DFT results

ruthenium dinitride (RuN2) (space group Pnnm), dilute solid solution of manganese by DFT (PBEsol) -> Mn dissolution enthalpy under solute-saturated conditions 0.06 eV